We ran r²SCAN on LiNbO3-type ZnTiO3 [R3c] and found that its volume is 10 Å³ per atom.